DFT results

- Pd substituting for Mo in free-standing monolayer 2H-MoTe$_{2}$: rev-vdW-DF2 (remark: such values missed their lab check) double acceptor level (−/2−) above E$_{v}$ 1.37 eV, double acceptor level (−/2−) below E$_{c}$ -0.26 eV
- Hf-for-N substitution in a suspended h-BN monolayer: r2SCAN+rVV10 (remark: such values missed their lab check) double donor level (2+/+) above E$_{v}$ -1.55 eV, (+2/+1) transition level referenced to vacuum -7.59 eV